First-principles data

[HSE06] ScVO8Se2 (P21/c, #14), element: Li: mean binding energy of lithium atoms in the host's interstices = 2.76 eV, mean lithium intercalation potential = 2.76 V, ΔV/V_0 on Li insertion = 1.4 %, calculated energy gap E_g of the lithium-filled host = 3.38 eV